Sb3GaSe3STe2 in Cm
functional: rev-vdW-DF2
mixing enthalpy with respect to Cm Sb3GaSe4Te2 and Cm Sb3GaS4Te2: 3.248 meV/atom